Simulation summary

CsCl-type YIn; TPSS; computed VBM–CBM gap 0.00 eV
SrAu2O4 in I41/a, neutral Au interstitial, 28-atom cell; DFT (r2SCAN); computed width of the largest electronic gap close to E_F 1.486 eV; computed highest occupied to lowest unoccupied eigenvalue gap 0.051 eV
AlB3N4 in P3m1; PET-OMAD-S (machine-learned potential); volume per atom 7.0 Å³ per atom
2H-CdI2, freestanding sheet, 4-layer slab; PBEsol+D3(BJ); electron affinity 3.77 eV
Ti (0001) in No. 191, 14.9-Å-thick slab; PET-OMat-S (machine-learned potential); surface energy γ 1.76 J/m^2 [experiment: Ti (P63/mmc): mean surface energy = 1.7 J/m²]
MgCd2Zn3O6 in No. 156, neutral zinc-site vacancy (V_Zn) (site 3 of 3), 36-atom supercell; HSEsol (remark: doubtful); net spin magnetization integrated over the cell 0.500 μB; maximum spin magnetic moment on a single atom 0.350 μB
Al2InN3 in No. 164; PET-OMat-S (machine-learned potential); heat of formation -0.63 eV atom⁻¹
ordered Sn0.5Ge0.5Te in No. 160, antimony incorporated on the germanium sublattice (Sb_Ge) (site 1 of 2), on 1 of 8 sublattice sites; LAK (remark: doubtful: it includes the strain energy of another functional's geometry); substitutional energy 0.63 eV
ordered Sb2Se0.5Te2.5 in No. 2, neutral selenium antisite on the antimony site (Se_Sb) (next to 1 Se and 5 Te), 30-atom supercell, referenced to the pure elements; DFT-PBEsol (remark: doubtful); formation enthalpy 0.96 eV
ordered SnSe0.5Te0.5 (11-20) in No. 166, 8.7-Å-thick slab; DFT-PBEsol; electron affinity 4.03 eV
sudovikovite (PtSe2), freestanding sheet, 1L; rVV10; ionization potential (IP) 5.79 eV
Sn2SiGeC4 in No. 115, gallium incorporated on the tin sublattice (Ga_Sn), on 1 of 8 sublattice sites; DFT-PBEsol; unit cell dimension a 3.321 angstrom; unit cell dimension c 9.561 angstrom; mean dopant-site bond length (CN = 4) 2.068 angstrom; change in cell volume per atom -1.313 %